Simulation summary

Crystal; Case; Method; Remark; Result
gas-phase reaction InCl2(dmae) → InCl2 + dmae; dmae: 2-dimethylaminoethoxo; ωB97M(2)//PBE0-D3(BJ); not checked against measurements; bond-breaking enthalpy at 298 K 403.1 kJ/mol
gas-phase reaction GeMe3(Me-amd) → GeMe3 + Me-amd; Me-amd: N,N'-dimethylacetamidinato; PBE0-D3(BJ); not checked against measurements; "bond-breaking enthalpy at 298 K 314.2 kJ/mol; ΔS of reaction at T = 298 K and p = 1 bar 192 J/(mol K)"
the gas-phase reaction Fe(CO)4(PEt3) → Fe(CO)4 + PEt3; -; PBE0-D3(BJ); "this method missed its lab check; a ground state's spin is unsure"; "bond-breaking enthalpy at 298 K 213.8 kJ/mol; ΔS of reaction at T = 298 K and p = 1 bar 226 J/(mol K)"
gas-phase reaction GeF2 → GeF + F; -; PBE0-D3(BJ); -; "bond-breaking enthalpy at 298 K 536.4 kJ/mol; ΔS of reaction at T = 298 K and p = 1 bar 122 J/(mol K)"
gas-phase reaction RhF3 → RhF2 + F; -; r2SCAN-D4//PBE0-D3(BJ); not checked against measurements; bond-breaking enthalpy at 298 K 299.4 kJ/mol
gas-phase reaction SnH2(PMe3) → SnH2 + PMe3; -; CCSD(T)//PBE0-D3(BJ); not checked against measurements; bond-breaking enthalpy at 298 K 111.0 kJ/mol
gas-phase reaction ZnEt2(CO) → ZnEt2 + CO; -; ωB97M-V//PBE0-D3(BJ); "not checked against measurements; a ligand is only loosely held"; "bond-breaking enthalpy at 298 K 6.2 kJ/mol; Gibbs energy change on reaction at 298 K and 1 bar -25 kJ/mol; Gibbs energy change on reaction at 500 K and 1 bar -49 kJ/mol; Gibbs energy change on reaction at 700 K and 1 bar -74 kJ/mol"
gas-phase reaction RuH2(CO)4 → RuH(CO)4 + H; -; ωB97M(2)//PBE0-D3(BJ); not checked against measurements; bond-breaking enthalpy at 298 K 312.3 kJ/mol
gas-phase reaction GaH → Ga + H; -; ωB97M-V//PBE0-D3(BJ); not checked against measurements; "bond-breaking enthalpy at 298 K 274.3 kJ/mol; Gibbs energy change on reaction at 298 K and 1 bar 249 kJ/mol; Gibbs energy change on reaction at 500 K and 1 bar 231 kJ/mol; Gibbs energy change on reaction at 700 K and 1 bar 212 kJ/mol"
the gas-phase reaction AlMe2(CH2Ph) → AlMe2 + CH2Ph; -; CCSD(T)//PBE0-D3(BJ); not checked against measurements; bond-breaking enthalpy at 298 K 296.2 kJ/mol
gas-phase reaction W(NtBu)2(NMe2)2 → W(NtBu)2(NMe2) + NMe2; -; ωB97M(2)//PBE0-D3(BJ); not checked against measurements; bond-breaking enthalpy at 298 K 359.8 kJ/mol
gas-phase reaction SbCl3(NCMe) → SbCl3 + MeCN; NCMe: acetonitrile; CCSD(T)//PBE0-D3(BJ); "not checked against measurements; a ligand is only loosely held"; bond-breaking enthalpy at 298 K 28.2 kJ/mol